First-principles data

| crystal | case | method | remark | minimum resonant phonon-scattering frequency, sharp or broad, from the phase shifts δ(ω) [THz] |
|---|---|---|---|---|
| monoclinic ZrO₂ | Sn(Zr) center, neutral charge state | PBEsol (partly with r²SCAN force constants) + T-matrix | not checked against measurements; the host's anharmonic force constants fit less well than usual | 8.2 |
| c-Si | Ag(Si) center, q = +1 | HSE06 (partly with r²SCAN force constants) + T-matrix | not checked against measurements; rough, as its electronic state depends on the k-points; rough, as an atom is too loosely held to be harmonic; the force constants are rough | 1.3 |
| rock-salt MgO | B(Mg) center, neutral, off-center B, 1 unpaired electron | HSE06 (partly with r²SCAN force constants) + T-matrix | not checked against measurements; leaves out scattering by the defect's spin or reorientation | 6.6 |
| c-BN | Ti(B) center, q = +1 | PBEsol (partly with r²SCAN force constants) + T-matrix | not checked against measurements; the defect's scattering is probably a little low; a charged defect's resonance can depend on the cell's size; from a small supercell, whose images affect the defect strongly | 6.5 |